Computed values

Formula  Space group  Case  Functional  Remark  Relaxation volume (charge +1, Fermi level at the valence band top) [Å³]  Relaxation volume (charge +1, Fermi level at the conduction band bottom) [Å³]  Slope of the formation energy with tensile biaxial strain in the (001) plane (charge +1, Fermi level at the valence band top) [meV/%]  Slope of the formation energy with tensile strain under uniaxial stress along [110] (charge +1, Fermi level at the valence band top, minimum over orientations) [meV/%]  Slope of the formation energy with tensile strain under uniaxial stress along [110] (charge +1, Fermi level at the valence band top, maximum over orientations) [meV/%]
3C-carborundum  F-43m, #216  B incorporated on the C sublattice, most stable geometry for each charge state  DD-r2SCAN  the spin is unsure; not checked against measurements  4.7  4.4  -93  -78  -21